Calculated properties

Formula  Space group  System  expt.  Theory  Remark  Conduction-band effective mass [m0]
GeSi3O8  C2/m  +1% biaxial strain in the (010) plane  -  r2SCAN meta-GGA  -  0.46
TaSbO5  I4mm  -  -  DFT (PBEsol)  -  0.93
ordered PbZr0.5Ti0.5O3  Fm-3m  -  -  DFT (PBEsol)  doubtful  0.71
SiO2 (silicon(IV) oxide)  P6_222  +1.2% biaxial strain in the (0001) plane  SiO2 (amorphous): electron mass 0.5 m_e (film, tunnelling effective mass, thermally grown thin oxide, Fowler-Nordheim tunnelling)  DFT (PBE)  doubtful: the differences between the cells may be largely numerical noise or rounding  0.52
ordered Cd0.25Zn0.75S0.75Se0.25  Cm  -0.8% biaxial strain in the (001) plane  -  DFT-LDA  -  0.12
ordered Ga0.5Al0.5P0.25As0.75  P-4m2  -0.5% biaxial strain in the (001) plane  -  DFT (PBEsol)  doubtful  0.32
AlBN2  P3m1  -  -  SCAN  -  0.49
TaLi7O6  R3  -0.75% uniaxial strain along [1-100]  -  DFT (PBEsol)  doubtful  2.40
Pb6SeS5  C2/m  +1.5% biaxial strain in the (010) plane  -  GLLB-SC  -  0.20
ordered Sn0.125Si0.875C  R3m  +2% uniaxial strain along [11-20]  -  DFT (PBE)  doubtful: the gap is so narrow that the bands may be inverted  0.42
Sr2HfTiO6  C2/m  -  -  MS2  -  0.74
ordered AlTa0.5Nb0.5O4  I-4m2  -  -  DFT-LDA  -  1.75
ordered W0.75Mo0.25Se1.5Te0.5  P3m1  -1.5% biaxial strain in the (0001) plane  -  PBE+D3(BJ)  -  0.47
ordered MoS1.5Se0.5  -  2D form, -0.75% uniaxial strain along a shortest lattice vector  -  GFN1-xTB (tight binding)  -  0.55
LiC  Immm  +3% biaxial strain in the (010) plane  -  DFT (PBEsol)  -  0.62
ordered In0.25Ga0.25Al0.5Sb  Pm  -1.5% uniaxial strain along [001], other dimensions held  -  DFT (PBEsol)  doubtful: the gap is so narrow that the bands may be inverted  0.05
Ge3N4 (trigermanium tetranitride)  I-43d  -2.25% biaxial strain in the (110) plane, other dimensions held  -  DFT (PBE)  -  0.22
ordered Cd0.2Hg0.4Zn0.4S  Imm2  +0.75% biaxial strain in the (010) plane  -  mBJ  -  0.23
ZnSnBr6  -  sheet, +4% biaxial strain in its plane  -  RPBE+D3  doubtful: the differences between the cells may be largely numerical noise or rounding  1.27
ScNbO4 (scandium orthoniobate)  P-4m2  -  -  r2SCAN meta-GGA  doubtful  0.67
TiPbSr2O6  P4mm  +1% uniaxial strain along [100], other dimensions held  -  DFT (PBE)  -  0.29
Ta3SbO10  Pmm2  +2.4% uniaxial strain along [001]  -  DFT (PBEsol)  -  0.63
BiSbS3  C2  +3% biaxial strain in the (001) plane  -  optB88-vdW  -  0.37
InS  -  sheet  -  DFT (PBEsol)  -  0.39